We ran DFT-PBEsol on tetragonal K5AuO2S (P4/mmm) and found that its V/N is 27.0 Å³ per atom.